First-principles data

## LaMn4Si4Y (P4/mmm, tetragonal), vanadium-on-manganese substitution, 1/12 substitution
MACE-MPA-0 (machine-learned potential) results
substitution energy E_sub: 0.38 eV

## Al6FeY2 (Fm-3m, cubic)
DFT-PBEsol results
ρ_calc: 4.095 g/cc
mean nearest-neighbour (NN) spacing: 2.504 Å
unit-cell edge length a: 8.625 Å
mean interatomic distance between aluminum and its 5 nearest neighbouring atoms: 2.693 Å

## FePdSb4 (P21/c, monoclinic), (001) surface, d_slab = 6.4 Å
DFT-PBEsol results
surface energy: 0.60 J m-2

## PdCu2Sn2 (P-6m2), (11-20) surface, 8.8 Å film
DFT-PBEsol results
surface energy: 0.83 J m-2

## CdHg2SeTe2 (Cm), neutral Cd interstitial, 36-atom cell
DFT-r2SCAN results
remark: doubtful
total spin magnetic moment of the cell: 0.250 μ_B
maximum local spin moment: 0.075 μ_B

## dizinc titanate (Imma, orthorhombic), Li_Zn (4-fold site), 1/8 substitution
PBEsol+U results
remark: doubtful
total spin magnetic moment of the cell: 0.248 μ_B
maximum local spin moment: 0.040 μ_B

## I2KTl (R-3m, rhombohedral)
HSEsol results
calculated direct band gap: 3.693 eV

## SnSi (P21)
DFT-r2SCAN results
energy at which optical absorption first reaches 10 per micrometre: 1.269 eV
spectral reflectance at 589 nm: 59.02 %
refractive index at 589 nm: 5.809
optical extinction coefficient at a wavelength of 589 nm: 3.216
refractive index at 193 nm: 0.757
optical extinction coefficient at a wavelength of 193 nm: 2.426

## GaAl5P6 (P-4m2), B substituting for Al (site 3 of 3), 1 in 20
PET-OMat-S (machine-learned potential) results
substitution energy E_sub: 1.70 eV

## GaIn7P7Sb (Cm, monoclinic), neutral In_P (site 1 of 7), supercell of 32 atoms
DFT-HSE06 results
calculated HOMO-LUMO energy gap ΔEHL: 0.000 eV

## UNi2P2 (I4/mmm), neutral Ni vacancy, 25-atom cell, from the pure elements
DFT-PBEsol results
E_form: 0.87 eV

## Ag2Sn3Se8 (C2/m), (110) surface, 13.0 Å film
DFT (LDA) results
remark: doubtful: it includes the strain energy of another functional's geometry
surface energy: 0.25 J m-2